First-principles data

ordered InP₀.₅As₀.₂₅Sb₀.₂₅ in P4̄m2 was studied in GFN1-xTB (tight binding) (remark: without LO-TO splitting), where its highest zone-center phonon frequency equals 333 cm-1.